the gas-phase ligand exchange PtH(CH3)2Cp + SiH4 → PtH2(CH3)Cp + SiH3CH3 was studied in ωB97X-D3(BJ), where its r(Pt–H) for the bond formed in the first product equals 1.54 Å, its MBO of the newly formed Pt–H bond in product 1 equals 0.88, its Hirshfeld atomic charge of platinum in product 1 equals 0.34 e, its Si-C distance (new bond, second product) equals 1.87 Å, its Mayer's bond order for the new silicon-carbon bond in the second-listed product equals 1.10 and its Hirshfeld charge on Si in the second product equals 0.31 e.